Task: estimate the r2SCAN result for GeMn2W (space group No. 139).
Answer: net magnetic moment 0.00 μB/atom

Q: What does r2SCAN+U give for KNa2NpO4 (space group No. 69)?
A: The net magnetic moment is 0.00 μB/atom.

Q: What does r2SCAN give for Hf3Mn8Zr (space group No. 160)?
A: The net magnetic moment is 0.05 μB/atom.

Task: estimate the r2SCAN result for CuZnSi4O10 (space group P4/ncc).
Answer: net magnetic moment 0.00 μB/atom

Q: What does r2SCAN+U give for F7Li4OV2 (space group No. 8)?
A: The net magnetic moment is 0.00 μB/atom.

Task: estimate the r2SCAN+U result for SrV4O10 (space group P-1).
Answer: net magnetic moment 0.13 μB/atom

Task: estimate the r2SCAN result for NbCrMnGa (space group F-43m).
Answer: net magnetic moment 0.75 μB/atom

Q: What does r2SCAN give for F8HfLi2Na (space group No. 82)?
A: The net magnetic moment is 0.08 μB/atom.

Q: What does r2SCAN+U give for Ga2I6InNp (space group No. 146)?
A: The net magnetic moment is 0.40 μB/atom.

Task: estimate the r2SCAN+U result for Fe7MnO24Sr8 (space group No. 221).
Answer: net magnetic moment 0.78 μB/atom

Task: estimate the r2SCAN+rVV10 result for CrPS3Se (space group No. 12).
Answer: net magnetic moment 0.00 μB/atom

Q: What does r2SCAN give for zincblende CrN?
A: The net magnetic moment is 1.06 μB/atom.

Task: estimate the r2SCAN+rVV10 result for CrRb3Sc3Te8 (space group No. 166).
Answer: net magnetic moment 0.00 μB/atom

Q: What does r2SCAN+U give for Mg30O32VZn (space group No. 123)?
A: The net magnetic moment is 0.05 μB/atom.

Q: What does r2SCAN+U give for CeKO12P4 (space group No. 4)?
A: The net magnetic moment is 0.06 μB/atom.

Task: estimate the r2SCAN result for Co6CrMn5 (space group No. 71).
Answer: net magnetic moment 1.88 μB/atom

Q: What does r2SCAN give for CuMg3S8Sn2 (space group No. 44)?
A: The net magnetic moment is 0.07 μB/atom.

Task: estimate the r2SCAN result for Ba2In2NSr2 (space group No. 141).
Answer: net magnetic moment 0.09 μB/atom

Q: What does r2SCAN give for CeGd4N5 (space group No. 87)?
A: The net magnetic moment is 2.86 μB/atom.

Q: What does r2SCAN give for AgCuO2 (space group No. 98)?
A: The net magnetic moment is 0.00 μB/atom.

Task: estimate the r2SCAN result for Ti2TaVC4 (space group P2/m).
Answer: net magnetic moment 0.05 μB/atom

Task: estimate the r2SCAN result for In3SiSr4 (space group No. 25).
Answer: net magnetic moment 0.00 μB/atom

Task: estimate the r2SCAN+U result for BaBr8In2U (space group No. 10).
Answer: net magnetic moment 0.17 μB/atom

Task: estimate the r2SCAN+U+rVV10 result for Cl8MnPb2Sn (space group No. 10).
Answer: net magnetic moment 0.00 μB/atom